Simulation summary

Q: What does DFT (r2SCAN) give for Ti4W2C3As3 in C2/c?
A: The DOS at E_F is 0.30 per eV per atom.

Task: estimate the DFT (r2SCAN) result for CoSi in P21/c.
Answer: DOS at E_F 0.097 per eV per atom

Q: What does r2SCAN+rVV10 give for Ca4La2Sb3O2 in I4/mmm?
A: The DOS at E_F is 0.27 per eV per atom.

Q: What does DFT (r2SCAN) give for Ba2PdPt3Zn4 in P-4m2?
A: The DOS at E_F is 0.26 per eV per atom.

Q: What does DFT (r2SCAN) give for La₂TiPt₃Ge₄ in P4̄m2, #115?
A: The DOS at E_F is 0.43 per eV per atom.

Q: What does r2SCAN+rVV10 give for Ba₃Ce₂ThBi₆ in C2/m, #12?
A: The DOS at E_F is 0.29 per eV per atom.

Task: estimate the DFT (r2SCAN) result for SrRuIn₄ in Pmma, #51.
Answer: DOS at E_F 0.61 per eV per atom

Task: estimate the DFT (r2SCAN) result for SrRh₃Al₂ in P6/mmm, #191.
Answer: DOS at E_F 0.43 per eV per atom